| Crystal | System | Method | Remark | Square of the thickness-mode electromechanical coupling factor k_t [%] |
|---|---|---|---|---|
| wurtzite-structure ZnS with 41.7% of its cation sites occupied by Cd | zero pressure, one Zn₂₈Cd₂₀S₄₈ SQS | PBEsol | not checked against measurements | 0.8 |
| wurtzite-structure ZnO with 25% of its cation sites occupied by Ca | (0001) film, equibiaxial strain +3%, one SQS realization, cell contents Zn₃₆Ca₁₂O₄₈ | r2SCAN+rVV10 | not checked against measurements | 27.1 |